Calculated properties

[RPBE//rev-vdW-DF2] reaction RuCl4* + Si* → RuCl3* + SiCl* on Ru/Si-terminated CsCl-type RuSi(110) precovered with 14.4 Si per nm², 0.97 nm² cell (remark: this method puts whole depositions too far uphill; the surface itself rearranges; an adsorbed state may be short-lived; the layer rearranges into a higher form than its reference, and a lower one may exist): Δ_rE for separately adsorbed species = -1.92 eV
[HSE06 hybrid DFT] monoclinic hafnium oxide (P2₁/c, No. 14), C–W complex (C_O–W_Hf), charge -1, spin 1/2, on the O site with 4 Hf at a mean 2.20 Å, about C1 symmetry, nucleus: O with 3 Hf at 2.06 to 2.10 Å and 1 W at 2.71 Å, 2.71 Å from the atom with the most spin: oxygen-17 hyperfine interaction tensor eigenvalue closest to zero = -15.8 MHz, intermediate-magnitude principal value of the ¹⁷O hyperfine tensor = -15.9 MHz, oxygen-17 hyperfine interaction tensor eigenvalue farthest from zero = -27.2 MHz, core spin-polarisation contribution to A_iso(¹⁷O) = 2.67 MHz